Simulation summary

According to hybrid DFT (HSE06), an Al2BPAs2(11-20) slab (P3m1, #156) (9.4 Å film) (remark: doubtful: it includes the strain energy of another functional's geometry) has a surface energy per unit area of 0.43 J/m^2.
According to hybrid DFT (HSE06), a Mg8Ga(001) slab (I4/mmm, #139) (4.4 Å film) (remark: doubtful: it includes the strain energy of another functional's geometry) has a surface energy per unit area of 0.74 J/m^2.
According to HSEsol+SOC, a LaRhSi2(010) slab (P2_1/m, #11) (8.2 Å film) (remark: doubtful: it includes the strain energy of another functional's geometry) has a surface energy per unit area of 1.45 J/m^2.
At the hybrid DFT (HSE06) level, a K2HgTe2(010) slab (C2/m, #12) (14.1 Å film) shows a surface energy per unit area of 0.10 J/m^2.